Calculated properties

* 10 nm of TiN with Σ5(210) boundaries lined with Sc and O: VASP (PBEsol), unrelaxed log10 lifetime (h) -0.35, E_sol(Cu) 0.295 eV, Cu migration barrier 0.881 eV, γ_GB 1.92 J/m^2
* Cu with 0.165% Zr, 75 nm grains and Σ5(310) boundaries: PBE activation and segregation energies in a Korhonen-type stress, solute and void model log10 lifetime (h) 6.36
* 0.14% Sn-doped Cu with 100 nm grains and Σ5(100) twist GBs: PBE activation and segregation energies in a Korhonen-type stress, solute and void model log10 lifetime (h) 2.72
* Cu with 0.13% In, 70 nm grains and Σ5(310) boundaries: PBE activation and segregation energies in a Korhonen-type stress, solute and void model log10 lifetime (h) 2.86
* film of TiN 2 nm thick with calcium segregated at its Σ5(210) grain boundaries: our DFT code (PBE) with saddles log10 lifetime (h) 18.8, E_sol(Cu) 2.63 eV, Cu migration barrier 0.598 eV, γ_GB 0.291 J/m^2
* Cu–0.088% Zr with a grain size of 150 nm and Σ5(310) grain boundaries: PBE activation and segregation energies in a Korhonen-type stress, solute and void model log10 lifetime (h) 6.40
* Cu–0.15% Zr with a grain size of 160 nm and Σ5(310) grain boundaries: PBE activation and segregation energies in a Korhonen-type stress, solute and void model log10 lifetime (h) 6.40
* 2-nm TiN containing (Al, S) co-doped Σ5(210) grain boundaries: our DFT code (PBE) with saddles log10 lifetime (h) 3.73, E_sol(Cu) 0.924 eV, Cu migration barrier 0.895 eV, γ_GB -0.688 J/m^2
* 4-nm TiN containing (Hf, Cl) co-doped Σ5(210) grain boundaries: VASP (PBEsol), unrelaxed log10 lifetime (h) -0.35, E_sol(Cu) 0.296 eV, Cu migration barrier 0.943 eV, γ_GB 1.82 J/m^2
* 2 nm of TiN with Σ5(210) boundaries lined with Sc: our DFT code (PBE) with saddles log10 lifetime (h) 2.78, E_sol(Cu) 0.803 eV, Cu migration barrier 0.928 eV, γ_GB 1.66 J/m^2
* Cu–0.1% Zr with a grain size of 130 nm and Σ5(310) grain boundaries: PBE activation and segregation energies in a Korhonen-type stress, solute and void model log10 lifetime (h) 6.39